Computed values

## CdZn4S5 (R3m)
HSE06 hybrid DFT results
lattice parameter a: 3.891 angstrom
lattice parameter c: 48.06 angstrom
mass per unit volume: 4.223 g/cm^3
average nearest-neighbor distance ⟨dNN⟩: 2.363 angstrom
shortest Zn–X distance (X in the first shell): 2.342 angstrom
largest Zn–ligand distance in the first coordination shell: 2.375 angstrom

## AgMgRhH₆ (F4̄3m, No. 216), on the lattice of NaMgRhH6
GGA-PBEsol results
remark: without LO-TO splitting
highest phonon wavenumber at q = 0 (without LO–TO splitting): 1941 1/cm

## Ba₂TiOS₃ (Immm, No. 71)
r²SCAN+D3(BJ) results
wavenumber of the lowest-lying optical phonon at the Brillouin zone centre (negative if imaginary): -415.1 1/cm

## BaIrF6 (R-3m)
r2SCAN meta-GGA results
remark: doubtful: the cells may be in different spin or electronic states, so their differences needn't come from the stated change; without LO-TO splitting
highest phonon wavenumber at q = 0 (without LO–TO splitting): 623 1/cm

## Cs₃RbAuI₂Cl (Pm, No. 6)
r2SCAN meta-GGA results
V/N: 50.0 Å^3/atom

## ordered Sn₀.₇₅Ge₀.₂₅O₂ (P4̄m2, No. 115), -1% biaxial strain in the (110) plane
r²SCAN+D3(BJ)-ATM results
wavenumber of the lowest-lying optical phonon at the Brillouin zone centre (negative if imaginary): 50.90 1/cm
average high-frequency dielectric constant: 3.758
n∞ (orientational average): 1.939

## yttrium disilicide (YSi₂) (I4/mmm, No. 139)
r2SCAN meta-GGA results
average DOS within approximately ±0.2 eV of the Fermi level: 0.317 states/eV per atom
avg. Fermi velocity vF: 8.467 10⁵ m/s

## CrMo₂Si (Ama2, No. 40)
HSE12s+SOC results
V/N: 13.2 Å^3/atom

## ZrTaAlC (P-6m2)
r2SCAN meta-GGA results
average DOS within approximately ±0.2 eV of the Fermi level: 0.377 states/eV per atom
total energy with respect to the P63mc structure: 9.52 meV atom⁻¹

## CaRuPtSi2 (I-4m2)
GGA-PBEsol results
V/N: 16.6 Å^3/atom

## CuHg₂AlSeS₃ (Cm, No. 8)
HSE06 hybrid DFT results
enthalpy of formation: -0.57 eV atom⁻¹

## Fe₂O₅ (C2/m, No. 12)
HSE06 hybrid DFT results
remark: not the ground state
average DOS within approximately ±0.2 eV of the Fermi level: 0.143 states/eV per atom
electron spin polarization in an energy window around EF: 11.97 %
maximum atom-resolved spin moment: 2.848 Bohr magnetons